DFT results

[RPBE] MgTi3N4 [Cmmm], (201) surface: ΔE_ads of undissociated H2O at the RPBE level = -0.35 eV
[RPBE] MnPt [P4/mmm], (101) surface: ΔE_ads of undissociated H2O at the RPBE level = -0.22 eV